Te incorporated on the Br sublattice (Te_Br) in CaNaClBr2 (space group Cmcm) (substitution level 1/12) was studied in DFT-HSE06, where its calculated maximum bandgap in the neighbourhood of the Fermi energy equals 2.369 eV, its calculated electronic gap between occupied and empty levels equals 2.035 eV, its total spin magnetic moment of the cell equals 1 μ_B and its maximum atom-resolved spin moment equals 0.644 μ_B.

Within r2SCAN+D3(BJ)-ATM, Cl incorporated on the O sublattice (Cl_O) (site 2 of 2) in yttrium vanadium oxide Y3VO6 (space group R-3) (substitution level 1/24) (remark: doubtful: it includes the strain energy of another functional's geometry) is found to have a substitution energy of 2.8 eV.

Ag incorporated on the Cr sublattice (Ag_Cr) in MoSi2-type AlCr2 (substitution level 1/18) was studied in r2SCAN+rVV10, where its substitution energy equals 1.4 eV.

Within DFT (LDA), a sheet of SnZrS2Se2 (space group Pmn21) (number of layers: 1) (remark: doubtful: it includes the strain energy of another functional's geometry) is found to have a formation energy of -0.8 eV/atom.

Within DFT (LDA), the (010) surface of Rb2LiVS4 (space group Fddd) (16.3 Å film) (remark: doubtful: it includes the strain energy of another functional's geometry) is found to have a γ_surf of 0.3 J/m^2.

Ti5V3O16 (space group P1) was studied in MACE-MPA-0 (machine-learned potential), where its volume per atom equals 11 Å³/atom.

A neutral Ga antisite on the vanadium site (Ga_V) (site 2 of 2) in vanadium gallium nitride V3GaN (space group Cmcm) (30-atom supercell) was studied in r2SCAN+SOC, where its N(E) within ~0.4 eV of E_F equals 0.665 states/eV per atom.

Within vdW-DF-C09, In2AgSbTe2 (space group Cmc21) (remark: doubtful: it includes the strain energy of another functional's geometry) is found to have a formation energy of 0.0 eV/atom.

Within PET-OMat-S (machine-learned potential), a neutral Bi vacancy in BiSbTe (space group Pnma) (24-atom cell, from the pure elements) is found to have an E_form of 1.0 eV.

the hafnium chromium nitride Hf5CrN6 (space group P2/m) was studied in DFT-r2SCAN, where its N(E) within ~0.4 eV of E_F equals 0.332 states/eV per atom, its degree of spin polarisation around E_F equals 4.27 % and its maximum atom-resolved spin moment equals 2.298 μ_B.

Within DFT-PBEsol, intermetallic NbNi3 (space group P63/mmc) is found to have a N(E) within ~0.4 eV of E_F of 0.599 states/eV per atom, an arithmetic mean of the Voigt and Reuss shear moduli of 102.2 GPa, an E_Hill of 267.8 GPa, an elastic stiffness c11 of 408.2 GPa, an elastic stiffness c12 of 162.0 GPa and an elastic stiffness c13 of 142.2 GPa.

WTaGe2Si2 (space group P4/mmm) was studied in DFT-r2SCAN, where its volume per atom equals 15 Å³/atom.

Within DFT-r2SCAN, the barium tantalum arsenide Ba2TaAs3 (space group Cmcm) is found to have a lattice parameter along the a axis of 12.97 angstrom, a length of lattice vector b of 9.179 angstrom and a length of lattice vector c of 5.783 angstrom.

Within DFT-HSE06, the (010) surface plane of lanthanum zinc titanium oxide La2ZnTiO6 (space group P21/c) (8.4 Å thick) is found to have a CBM depth below vacuum of 2.0 eV.

Y substituting for La in LaRuFeSi2 (space group I-4m2) (1 in 5) was studied in DFT-PBEsol, where its N(E) within ~0.4 eV of E_F equals 0.731 states/eV per atom.

intermetallic TaNbW4Mo2 (space group P-4m2) was studied in DFT-HSE06, where its bulk elastic modulus equals 286 GPa.

Within DFT-PBEsol, Ge substituting for Bi in Bi6O8S (space group R-3) (16.7% Ge) is found to have a lattice parameter along the a axis of 6.917 angstrom, an average nearest-neighbor distance at the 5-coordinate dopant site of 2.172 angstrom and a lattice volume change on a per-atom basis of 2.584 %.

A neutral As-site vacancy (V_As) in UAsS (space group P4/nmm) (24-atom supercell, elemental reference states) was studied in DFT-PBEsol, where its E_form equals 1.4 eV.

intermetallic YCo2In (space group Pmma) was studied in DFT-r2SCAN, where its magnetization M equals 0.8 μ_B/atom.

The (110) surface of Ge2SnTe4 (space group C2/m) (7.7 Å film) was studied in DFT-PBEsol, where its γ_surf equals 0.3 J/m^2.

Within HISS, the (100) surface of MgTiO3 (space group P-1) (15.1 Å film) is found to have an ionization potential (IP) of 7.2 eV.

Within DFT-PBEsol, Be2Cu4SiGeSe8 (space group Imm2) is found to have a formation energy of -0.3 eV/atom.

Within DFT-HSE06, Ag2MgGeO4 (space group I-4) is found to have a m_e* of 0.33 m0.

Within MS-B86bl, the (100) surface plane of In4PAs2Sb (space group I-42m) (12.3 Å thick) (remark: doubtful) is found to have a work function φ of 4.4 eV.